First-principles data

amorphous InGaZnO4, O atom (bonded to 1 In, 1 Ga and 1 Zn; 3.63 Å from the defect) at interstitial H (charge -1; as a hydroxyl; nearest metals Zn at 2.4 Å, Zn at 2.4 Å, Zn at 2.4 Å, Zn at 2.9 Å and Zn at 3.0 Å) by LAK on r²SCAN geometries (remark: such values missed their lab check; a learned potential made the glass; metals trap two of the electrons, and in HSE06 such forms are almost never as stable as charge +1; includes a lasting rearrangement of the glass) -> ¹⁷O quadrupolar coupling constant C_Q -3.98 MHz
non-crystalline In–Ga–Zn oxide with [In]:[Ga]:[Zn] = 1:3:2, O atom (bonded to 1 Ga and 2 Zn; 3.77 Å from the defect) at an O vacancy holding two H (charge +2; as one H on metal and a hydroxyl; the missing O was bonded to 2 Ga and 1 Zn; nearest metals Ga at 1.9 Å, Ga at 2.0 Å, Zn at 2.9 Å, Ga at 3.3 Å and Ga at 3.3 Å) by HSE06 on r²SCAN geometries (remark: such values missed their lab check; a learned potential made the glass) -> ¹⁷O quadrupolar coupling constant C_Q 5.36 MHz
amorphous In-Ga-Zn oxide (In:Ga:Zn = 3:1:2), O atom (bonded to 4 Zn; 3.40 Å from the defect) at an O vacancy holding one H (charge +1; as H on metal; the missing O was bonded to 2 In and 2 Zn; nearest metals Zn at 1.8 Å, In at 2.1 Å, In at 2.5 Å, Zn at 2.6 Å and In at 3.1 Å) by HSE06 on r²SCAN geometries (remark: such values missed their lab check; a learned potential made the glass) -> ¹⁷O quadrupolar coupling constant C_Q 2.09 MHz
non-crystalline In–Ga–Zn oxide with [In]:[Ga]:[Zn] = 4:2:3, O atom (bonded to 2 In and 2 Zn; 3.82 Å from the defect) at interstitial H (charge +1; as a hydroxyl; nearest metals Zn at 2.4 Å, Zn at 2.5 Å, Ga at 2.6 Å, In at 2.7 Å and In at 2.8 Å) by r²SCAN (remark: such values missed their lab check; a learned potential made the glass) -> ¹⁷O quadrupolar coupling constant C_Q 2.99 MHz, EFG asymmetry parameter η 0.42
non-crystalline In–Ga–Zn oxide with [In]:[Ga]:[Zn] = 5:1:6, O atom (bonded to 2 In, 1 Ga and 1 Zn; 3.16 Å from the defect) at an O vacancy holding one H (charge -1; as H on metal; the missing O was bonded to 3 In; nearest metals In at 1.9 Å, In at 2.2 Å, In at 2.4 Å, In at 2.5 Å and Ga at 3.6 Å) by LAK on r²SCAN geometries (remark: such values missed their lab check; a learned potential made the glass; it may ionize in a larger cell; metals trap two of the electrons, and in HSE06 such forms are almost never as stable as charge +1; includes a lasting rearrangement of the glass) -> ¹⁷O quadrupolar coupling constant C_Q -2.66 MHz
amorphous In-Ga-Zn oxide (In:Ga:Zn = 1:3:6), O atom (bonded to 1 Ga and 3 Zn; 3.28 Å from the defect) at an O vacancy (charge +2; the missing O was bonded to 1 Ga and 3 Zn; nearest metals Ga at 2.1 Å, Zn at 2.4 Å, Zn at 2.4 Å, Zn at 2.6 Å and Zn at 2.9 Å) by HSE06 on r²SCAN geometries (remark: such values missed their lab check; a learned potential made the glass; includes a lasting rearrangement of the glass) -> ¹⁷O quadrupolar coupling constant C_Q -4.35 MHz
amorphous In-Ga-Zn oxide (In:Ga:Zn = 2:2:1), O atom (bonded to 2 In and 1 Ga; to 1 In and 2 Ga without the defect; 3.38 Å from the defect) at interstitial H (charge -1; as H on metal; nearest metals Zn at 1.6 Å, In at 2.1 Å, Ga at 2.7 Å, In at 2.8 Å and In at 3.3 Å) by HSE06 on r²SCAN geometries (remark: such values missed their lab check; a learned potential made the glass; usually not the lowest form at this charge; includes a lasting rearrangement of the glass) -> ¹⁷O quadrupolar coupling constant C_Q -4.45 MHz
amorphous In-Zn oxide (In:Zn = 1:1), O atom (bonded to 1 In and 2 Zn at 1.91 to 2.03 Å), defect-free, quenched sample 2 by HSE06 on r²SCAN geometries (remark: such values missed their lab check; a learned potential made the glass) -> ¹⁷O quadrupolar coupling constant C_Q 4.66 MHz
amorphous In-Ga-Zn oxide (In:Ga:Zn = 2:1:1), O atom (bonded to 1 In and 4 Zn; 3.73 Å from the defect) at an O vacancy (charge 0; the missing O was bonded to 2 In and 1 Ga; nearest metals Ga at 1.6 Å, In at 1.9 Å, In at 2.6 Å, Zn at 2.7 Å and Zn at 2.9 Å) by LAK on r²SCAN geometries (remark: such values missed their lab check; a learned potential made the glass) -> ¹⁷O quadrupolar coupling constant C_Q 1.31 MHz